Calculated properties

| formula | space group | case | functional | remark | highest phonon wavenumber at q = 0 (without LO–TO splitting) [cm^-1] |
|---|---|---|---|---|---|
| Ba<sub>2</sub>O<sub>6</sub>PbZr | P4/mmm, #123 | - | DFT (PBEsol) | without LO-TO splitting | 694 |
| cadmium metavanadate | Amm2, #38 | - | DFT (PBEsol) | without LO-TO splitting | 1053 |
| Ti2MoCo6Al3 | P4/mmm | - | MACE-MPA-0 (machine-learned potential) | without LO-TO splitting | 352 |
| AsB<sub>4</sub>P<sub>3</sub> | I-42m, #121 | - | DFT (PBEsol) | without LO-TO splitting | 802 |
| AuCu2AsSe4 | P-42m | - | PET-OMAD-S (machine-learned potential) | without LO-TO splitting | 196 |
| NiO<sub>8</sub>Ta<sub>3</sub> | Cm, #8 | - | MACE-MPA-0 (machine-learned potential) | without LO-TO splitting | 914 |
| C<sub>3</sub>Ge<sub>2</sub>Pb<sub>5</sub> | P3m1, #156 | - | PET-MAD-S 1.6 (machine-learned potential) | without LO-TO splitting | 465 |
| Cu<sub>3</sub>NbTi<sub>4</sub> | P4/mmm, #123 | - | MACE-MPA-0 (machine-learned potential) | doubtful: it relaxed to a cell whose proportions differ from the given one's by over 8%; without LO-TO splitting | 218 |
| As<sub>2</sub>Ga<sub>3</sub>InN<sub>2</sub> | P3m1, #156 | - | PET-OMAD-S (machine-learned potential) | without LO-TO splitting | 602 |
| P<sub>2</sub>Pt<sub>10</sub>TiZr | I4/mmm, #139 | - | PET-MAD-S 1.6 (machine-learned potential) | without LO-TO splitting | 316 |
| MgPb<sub>2</sub>S<sub>4</sub>Sn | R-3m, #166 | - | PET-OMAD-S (machine-learned potential) | without LO-TO splitting | 283 |
| BiCu<sub>2</sub>SbSr<sub>2</sub> | P-4m2, #115 | - | DFT (PBEsol) | without LO-TO splitting | 160 |
| Co<sub>4</sub>Pt<sub>5</sub>Zn | P4/mmm, #123 | - | DFT-LDA | without LO-TO splitting | 273 |
| 4H-germanium carbide | P6<sub>3</sub>mc, #186 | uniaxially strained by -4.5% along [0001], zero transverse strain | r2SCAN meta-GGA | without LO-TO splitting | 855 |
| Ba2NiCu3Si2 | P3m1 | - | HSE06 hybrid DFT | without LO-TO splitting | 307 |
| Ge<sub>2</sub>STe | R3m, #160 | (0001) in-plane biaxial strain of +1.5% | DFT (PBEsol) | without LO-TO splitting | 199 |
| AgBaMg | P4/nmm, #129 | - | WC | without LO-TO splitting | 225 |
| O<sub>3</sub>PbZn<sub>2</sub> | Immm, #71 | - | HSEsol | without LO-TO splitting | 564 |
| CaCePd2As2 | Pmma | - | PET-OMat-S (machine-learned potential) | without LO-TO splitting | 229 |
| Hg<sub>2</sub>MgO<sub>3</sub> | Cmc2<sub>1</sub>, #36 | - | r2SCAN meta-GGA | without LO-TO splitting | 574 |
| Ba2EuSb2 | P-3m1 | - | DFT (PBEsol) | without LO-TO splitting | 124 |
| Rb2Al2As2O | C2/m | - | MACE-MPA-0 (machine-learned potential) | without LO-TO splitting | 816 |
| C<sub>2</sub>F<sub>2</sub>O<sub>4</sub>Xe | C2/m, #12 | - | PET-OMat-S+D3(BJ) (machine-learned potential) | without LO-TO splitting | 2357 |
| AlMg<sub>2</sub>Zn | Amm2, #38 | - | DFT (PBEsol) | without LO-TO splitting | 307 |
| Ca<sub>2</sub>Sn<sub>4</sub>Sr | Immm, #71 | - | MACE-MPA-0 (machine-learned potential) | without LO-TO splitting | 159 |
| Al<sub>3</sub>Ga<sub>5</sub>N<sub>4</sub>Sb<sub>4</sub> | R3m, #160 | - | SevenNet-0 (machine-learned potential) | without LO-TO splitting | 572 |
| VPd5As | P4/mmm | - | PET-OMat-S (machine-learned potential) | without LO-TO splitting | 244 |
| Hf<sub>2</sub>Pd<sub>3</sub>Rh | P4mm, #99 | - | PET-MAD-S 1.6 (machine-learned potential) | without LO-TO splitting | 199 |
| MgPb<sub>4</sub>SeTe<sub>4</sub> | I4/mmm, #139 | - | SevenNet-l3i5 (machine-learned potential) | without LO-TO splitting | 248 |
| Ag<sub>3</sub>HSe | Pm-3m, #221 | - | DFT-LDA | without LO-TO splitting | 436 |
| Ni<sub>3</sub>Pt<sub>4</sub>Ru | I4/mmm, #139 | - | DFT (PBEsol) | without LO-TO splitting | 244 |
| Au<sub>2</sub>BaHfS<sub>4</sub> | I222, #23 | - | PET-OMAD-S (machine-learned potential) | without LO-TO splitting | 344 |